Calculated properties

Q: What does LDA (VWN) give for MgCuAl (Cmcm)?
A: The calculated band gap is 0.0 eV.

Q: What does DFT-HSE06 give for BaCaGa4O8 (No. 44) (under 10 GPa pressure)?
A: The calculated band gap is 5.2 eV.

Q: What does r2SCAN+SOC give for TiMo2AlN4 (No. 156)?
A: The calculated band gap is 0.0 eV.

Q: What does DFT-HSE06 give for PbGe3Si (No. 44) (-1.5% [010] uniaxial strain)?
A: The calculated band gap is 0.0 eV.